1. film of PtZn on SiGe(110): r2SCAN with HSE06 band edges (remark: this method failed its lab check) Ec − EF at the interface 0.72 eV, EF − Ev at the interface 0.32 eV
2. monolayer ZrSe2 on NiAl(110): r2SCAN+rVV10 with HSE06 band edges (remark: this method failed a lab check: a barrier's change between two contacts, against spectra) Ec − EF at the interface 0.267 eV, EF − Ev at the interface 0.776 eV
3. Cmcm FeAl6(111) on Aea2 Si2CN4(100): r2SCAN+rVV10 with HSE06 band edges (remark: this method failed a lab check: a barrier's change between two metals on one substrate) Ec − EF at the interface 2.95 eV, EF − Ev at the interface 2.82 eV
4. Zr in place of Mo at the interface of MoSi2(001) on Si(110), 1.59×10¹⁴ per cm²: DFT (r2SCAN) (remark: an idealized interface; this method failed its lab check) electron injection barrier at the contact 0.49 eV, SBH for holes 0.29 eV
5. Pd in place of Ni at the interface of NiSi2(111) on Si(111), type B, 1.95×10¹⁴ per cm²: hybrid DFT (HSE06) (remark: another sort of site lies lower; an idealized interface; the same calculation in r2SCAN failed its lab check) electron injection barrier at the contact 0.83 eV, SBH for holes 0.32 eV
6. film of Sc3Si5 on Si(001), with Ba segregated at the interface: r2SCAN with HSE06 band edges (remark: this method failed its lab check) Ec − EF at the interface 0.05 eV, EF − Ev at the interface 1.07 eV
7. film of ScGa2 on Si(111): r2SCAN with HSE06 band edges (remark: this method failed its lab check) Ec − EF at the interface 0.30 eV, EF − Ev at the interface 0.82 eV
8. Nb2Se(001) [C2/m] on top of Na2HgO2(001) [I4/mmm]: r2SCAN+rVV10 with HSE06 band edges (remark: this method failed a lab check: a barrier's change between two metals on one substrate) Ec − EF at the interface 1.90 eV, EF − Ev at the interface 0.89 eV
9. a-La2Si2O7/ML WSe2 interface: r2SCAN with hybrid band edges (remark: a learned potential made the glass; this method failed its lab check) conduction-band offset ΔEc (La2Si2O7 relative to WSe2) 2.345 eV, valence-band offset ΔEv (hole barrier) 2.643 eV
10. film of ZrRuSi on CdZnTe2(001): r2SCAN with HSE06 band edges (remark: this method failed its lab check) Ec − EF at the interface 0.75 eV, EF − Ev at the interface 0.73 eV
11. film of TiGe2 on 4H-SiC(0001): r2SCAN with HSE06 band edges (remark: this method failed its lab check) Ec − EF at the interface 1.39 eV, EF − Ev at the interface 1.74 eV
12. NbN(100) [Fm-3m] on top of InGaZnO4(11-20) [R3m]: r2SCAN+rVV10 with HSE06 band edges (remark: this method failed a lab check: a barrier's change between two metals on one substrate) Ec − EF at the interface -0.13 eV, EF − Ev at the interface 3.12 eV
13. Ti3Al(10-10) [P6_3/mmc] on top of GaN(100) [F-43m]: r2SCAN+rVV10 with HSE06 band edges (remark: this method failed a lab check: a barrier's change between two metals on one substrate) Ec − EF at the interface 0.61 eV, EF − Ev at the interface 2.40 eV
14. Bi(0001) on ZrO2(100) (polar orthorhombic hafnia structure): r2SCAN+rVV10 with HSE06 band edges Ec − EF at the interface 1.65 eV
15. TaN(10-11) [P-62m] on top of Si3Ge(112) [P-4m2] [diamond structure (110)]: r2SCAN+rVV10 with HSE06 band edges (remark: this method failed a lab check: a barrier's change between two metals on one substrate) Ec − EF at the interface 0.28 eV, EF − Ev at the interface 0.55 eV
16. film of TaV2 on Ge(110): r2SCAN with HSE06 band edges (remark: this method failed its lab check) Ec − EF at the interface 0.75 eV, EF − Ev at the interface -0.10 eV
17. amorphous Si0.6B0.4O1.8 on GaN: r2SCAN with hybrid band edges (remark: a learned potential made the glass; this method failed a lab check: barrier for electrons) conduction-band offset ΔEc (Si0.6B0.4O1.8 relative to GaN) 4.732 eV
18. CoGe(001) [C2/m] on top of CaF2(111) [Fm-3m]: r2SCAN+rVV10 with HSE06 band edges (remark: this method failed a lab check: a barrier's change between two metals on one substrate) Ec − EF at the interface 3.29 eV, EF − Ev at the interface 6.21 eV
19. Cr3C(010) [Pnma] on top of InSe(0001) [P-6m2]: r2SCAN+rVV10 with HSE06 band edges (remark: this method failed a lab check: a barrier's change between two metals on one substrate) Ec − EF at the interface 0.48 eV, EF − Ev at the interface 0.63 eV
20. Pd13Te3(100) [Fd-3m] on top of As2Se3(010) [P2_1/c]: r2SCAN+rVV10 with HSE06 band edges (remark: this method failed a lab check: a barrier's change between two metals on one substrate) Ec − EF at the interface 1.08 eV, EF − Ev at the interface 0.88 eV
21. NiAl(110) deposited on LiF(001): r2SCAN+rVV10 with HSE06 band edges Ec − EF at the interface 5.63 eV
22. film of Mo2B on Ga2AsP(001): r2SCAN with HSE06 band edges (remark: this method failed its lab check) Ec − EF at the interface 0.74 eV, EF − Ev at the interface 1.07 eV
23. chlorine interstitial at the interface between type-A NiSi2(111) and Si(111), at a coverage of 1.95 × 10¹⁴ atoms cm⁻²: DFT (r2SCAN) (remark: another sort of site lies lower; an idealized interface; this method failed its lab check) electron injection barrier at the contact 0.54 eV, SBH for holes 0.24 eV
24. ML GaS/CoSi2(110): r2SCAN+rVV10 with HSE06 band edges (remark: this method failed a lab check: a barrier's change between two contacts, against spectra) Ec − EF at the interface 0.69 eV, EF − Ev at the interface 2.584 eV